First-principles data

## cubic Re2U [No. 227]
PBEsol+SOC results
remark: doubtful
density of states within about 0.2 eV of the Fermi level: 2.124 states/eV per atom
largest spin moment on one atom: 0.085 μB
largest orbital moment on one atom, in size: 0.094 μB

## tetragonal Pd4Mo [No. 87], (001) plane strained biaxially by +1%
PBEsol results
density of states within about 0.2 eV of the Fermi level: 0.807 states/eV per atom
energy relative to the unstrained cell: 2.230 meV/atom
mean in-plane stress, positive in tension: 2.510 GPa

## hexagonal Ga2La [No. 191], +2% [1-100] uniaxial strain, lateral dimensions fixed
LDA results
density of states within about 0.2 eV of the Fermi level: 0.591 states/eV per atom
mean Fermi velocity: 4.291 10⁵ m/s
energy relative to the unstrained cell: 4.611 meV/atom
uniaxial stress, positive in tension: 3.298 GPa

## orthorhombic V2Ti2CN3 [No. 65]
PBEsol results
density of states within about 0.2 eV of the Fermi level: 0.525 states/eV per atom

## tetragonal GaCu2AuS4 [No. 121], (001) plane strained biaxially by -1%
r²SCAN results
density of states within about 0.2 eV of the Fermi level: 0.644 states/eV per atom
energy relative to the unstrained cell: 0.691 meV/atom
mean in-plane stress, positive in tension: -0.653 GPa

## orthorhombic PdRh6Fe [No. 25]
PBEsol results
remark: not the ground state
density of states within about 0.2 eV of the Fermi level: 1.499 states/eV per atom
spin polarisation near the Fermi level: 9.59 %
largest spin moment on one atom: 3.005 μB

## SnGe2SeTe2 [P-3m1], +3% biaxial strain in the (11-20) plane
OFR2 results
density of states within about 0.2 eV of the Fermi level: 0.032 states/eV per atom

## orthorhombic Co3Ir3WTa [No. 38]
optB88-vdW results
density of states within about 0.2 eV of the Fermi level: 0.721 states/eV per atom
spin polarisation near the Fermi level: 5.23 %
largest spin moment on one atom: 0.247 μB